Computed values

| Compound | Space group | System | Functional | Remark | Result |
|---|---|---|---|---|---|
| orthorhombic InSb3S6 | Cmc2_1 | - | r²SCAN | doubtful | direction-averaged hole mass m_h (harmonic mean) 1.280 m₀ |
| monoclinic ordered Sc1.5In0.5HfN3 | Pm | B_i^×, 24 atoms/cell | r²SCAN | - | maximum change in position of a host atom 0.757 angstrom |
| Ba2Sr3Al5Sn | P-6m2 | Zn substituting for Al (3-fold site), 1 in 20 | HSE | doubtful | density of states within about 0.4 eV of the Fermi energy 0.285 states/eV per atom |
| orthorhombic ordered In0.2Ga0.6Al0.2P | Imm2 | - | DSH | - | computed largest energy gap near the Fermi level 2.261 eV; computed ε(lowest unoccupied) − ε(highest occupied) 2.261 eV |
| cubic Cs2RbGaF6 | Fm-3m | (110) slab, t_film = 12.9 Å | rev-vdW-DF2 | doubtful: it includes the strain energy of another functional's geometry | surface energy γ 0.44 J/m² |
| trigonal InAl2PSb2 | P3m1 | (11-20) slab, t_film = 6.4 Å | LDA | - | ionisation energy 5.16 eV |
| monoclinic SrPdPO5 | C2/c | - | GGA-PBEsol | doubtful: a missing or small moment may come from starting with too little spin, or none | density of states within about 0.4 eV of the Fermi energy 0.469 states/eV per atom |
| tetragonal Ta2VC2Si | I4mm | - | GGA-PBEsol | - | density of states within about 0.4 eV of the Fermi energy 0.415 states/eV per atom |
| trigonal HfZrTiTe6 | P3m1 | - | rVV10 | - | density of states within about 0.4 eV of the Fermi energy 0.420 states/eV per atom |
| monoclinic Ag2AlTe3 | Cc | - | r²SCAN | - | density of states within about 0.4 eV of the Fermi energy 0.480 states/eV per atom |
| chalcopyrite AgInSe2 | - | Mo_In, substitution level 1/8 | SevenNet-l3i5 (machine-learned potential) | - | substitution energy E_sub 1.92 eV |
| rhombohedral MgPd5 | R32 | Au_Pd (next to 2 Mg and 10 Pd), substitution level 1/20 | HSE | - | density of states within about 0.4 eV of the Fermi energy 0.706 states/eV per atom |
| tetragonal CaPtZnAl2 | I4mm | Mg_Zn, substitution level 1/9 | LDA | - | density of states within about 0.4 eV of the Fermi energy 0.492 states/eV per atom |
| Fe2CoGaC | P2/m | N substituting for C, 1 in 6 | r²SCAN | - | lattice parameter a 3.785 angstrom; cell length b 3.786 angstrom; unit-cell parameter c 3.787 angstrom; avg. dopant–NN distance (6 neighbors) 1.891 angstrom; ΔV/V (per-atom volumes) 0.070 % |
| HfZrIr4 | F-43m | - | MS-B86bl | - | formation energy -0.72 eV per atom |
| B8 AlP | - | Ti_Al, substitution level 1/18 | PBEsol+DMFT | - | maximum dynamically screened moment of a d shell in the paramagnetic state 0.136 Bohr magnetons; largest equal-time local magnetic moment of any d shell 1.512 Bohr magnetons |
| hexagonal Ba2LaAg6 | P6/mmm | (10-10) slab, t_film = 14.4 Å | AM05 | - | density of states within about 0.2 eV of the Fermi energy 0.642 states/eV per atom |
| cubic Cs2InCrI6 | Fm-3m | (110) slab, t_film = 16.6 Å | r²SCAN | not the ground state | electron affinity 4.99 eV |
| CdI2-type CoBr2 | - | two-dimensional structure, layer number N = 1 | rVV10 | - | ionisation energy 6.19 eV |
| Ti8In | I4/mmm | - | GGA-PBEsol | - | bulk elastic modulus 115 GPa |
| SrMnZrN3 | - | (110) film, about 9 Å thick (on the ordered crystal's own axes), with Ca for the outermost Sr | HSE | - | net spin moment 0.28 Bohr magnetons per atom |
| Ti3MoGa2 | Cmmm | (100) surface, 6.4 Å film | r²SCAN | - | work function Φ 4.57 eV |
| orthorhombic Ba3SnO | Imma | - | GGA-PBEsol | - | computed ε(lowest unoccupied) − ε(highest occupied) 0.000 eV |
| Ge3S2I2 | C2/m | sheet, 2 layers | rVV10 | - | ionisation energy 5.46 eV |